FrAgCu2S2 [#15] (ordered, space group P-1) was studied in LC-ωPBE (remark: doubtful: it includes the strain energy of another functional's geometry), where its relative energy vs. the C2/m ordering with 67% heteroatomic pairs equals 0.250 meV/atom.
Within PBEsol, Fr3CuAg2Bi2 [#2] (P-1 ordering, 67% unlike pairs) is found to have a relative energy vs. the C2/m ordering with 67% heteroatomic pairs of -0.017 meV/atom.
CsAgAu2Se2 [#2] was studied in r2SCAN, where its relative energy vs. the C2/m ordering with 67% heteroatomic pairs equals 0.025 meV/atom.
HfSiGe2O8 [#2] (P-1 ordering, 67% unlike pairs) was studied in r2SCAN, where its relative energy vs. the C2/m ordering with 67% heteroatomic pairs equals 18.94 meV/atom.
Ti6AlGa2N3 [C2/m] (C2/m order with 33% unlike pairs) was studied in PET-OMat-S (machine-learned potential), where its relative energy vs. the C2/m ordering with 67% heteroatomic pairs equals -0.607 meV/atom.
Cd3ZnHg2O6 [#15] was studied in HSE06 (remark: doubtful: it includes the strain energy of another functional's geometry), where its relative energy vs. the C2/m ordering with 67% heteroatomic pairs equals 0.980 meV/atom.
Within HSE06, HfZn3AlGa2 [#15] (remark: doubtful: it includes the strain energy of another functional's geometry) is found to have a relative energy vs. the C2/m ordering with 67% heteroatomic pairs of 1.307 meV/atom.